At the GGA-PBEsol level, Ba₂FeSnO₆ (space group Fm-3m) (remark: doubtful) shows a DOS near E_F (about ±0.2 eV) of 0.175 states/eV per atom and a spin polarization ratio near the Fermi energy of 60.61 %. At the WC level, Pb₂CGe (space group P-4m2) shows a DOS near E_F (about ±0.2 eV) of 0.235 states/eV per atom. At the GGA-PBE level, hexagonal YPdAl (space group P-62m) (ε_biax = -2% in the (11-20) plane) shows a DOS near E_F (about ±0.2 eV) of 0.709 states/eV per atom, a strain energy per atom of 6.766 meV atom⁻¹ and a mean in-plane stress (negative in compression) of -2.738 GPa. According to revPBE, SrCoCO₂ (space group P4/mmm) has a DOS near E_F (about ±0.2 eV) of 0.648 states/eV per atom, a spin polarization ratio near the Fermi energy of -43.48 % and a maximum site-projected spin moment of 0.735 Bohr magnetons. According to r²SCAN, Sc4Se3S (space group Pm-3m) (remark: doubtful) has a DOS near E_F (about ±0.2 eV) of 0.532 states/eV per atom. At the PW91 level, CrCoB₈ (space group C2/m) shows a DOS near E_F (about ±0.2 eV) of 0.338 states/eV per atom. At the GGA-PBE level, RuCo (space group R-3m) (remark: not the ground state) shows a DOS near E_F (about ±0.2 eV) of 1.411 states/eV per atom, a Fermi velocity averaged over the Fermi surface of 3.952 10⁵ m/s, a spin polarization ratio near the Fermi energy of -19.77 % and a maximum site-projected spin moment of 1.170 Bohr magnetons. At the GGA-PBEsol level, Cs₂PtAuO₆ (space group Fm-3m) shows a DOS near E_F (about ±0.2 eV) of 1.222 states/eV per atom. At the r²SCAN level, V₃MoO₆ (space group R3) (biaxially strained by +2.4% in the (0001) plane, cell otherwise fixed) (remark: doubtful: the cells may be in different spin or electronic states, so their differences needn't come from the stated change) shows a DOS near E_F (about ±0.2 eV) of 0.700 states/eV per atom, a spin polarization ratio near the Fermi energy of 35.80 %, a maximum site-projected spin moment of 1.924 Bohr magnetons and a strain energy per atom of 76.52 meV atom⁻¹. At the r²SCAN level, RuCoNiSi6 (space group P3m1) (-1.5% biaxial strain in the (0001) plane) shows a DOS near E_F (about ±0.2 eV) of 0.362 states/eV per atom. At the GGA-PBEsol level, Cr₂In (space group I4/mmm) (+3.6% [100]/[001] shear strain) shows a DOS near E_F (about ±0.2 eV) of 0.911 states/eV per atom, a Fermi velocity averaged over the Fermi surface of 2.775 10⁵ m/s, a strain energy per atom of 5.617 meV atom⁻¹ and a shear stress component of 3.524 GPa. According to GGA-PBE, TaNb3As2Sb2 (space group Cm) has a DOS near E_F (about ±0.2 eV) of 0.252 states/eV per atom. According to RPBE, Sr2TiNbO6 (space group Fm-3m) has a DOS near E_F (about ±0.2 eV) of 0.208 states/eV per atom. According to r²SCAN, a nanosheet of WReS₄ has a DOS near E_F (about ±0.2 eV) of 0.518 states/eV per atom. At the vdW-DF level, FeCoSi₄ (space group R-3m) (uniaxial strain ∥ [1-100]: -2.4%) shows a DOS near E_F (about ±0.2 eV) of 0.647 states/eV per atom, a strain energy per atom of 2.421 meV atom⁻¹ and a uniaxial stress (+ tensile, − compressive) of -2.447 GPa. According to SCAN, CoAuCu₂Sn₄ (space group P2/m) (ε_biax = -2% in the (001) plane) has a DOS near E_F (about ±0.2 eV) of 0.445 states/eV per atom.